Computed values

[DFT-HSE06] RbLiWO4 in I-4: energy of formation = -2.26 eV per atom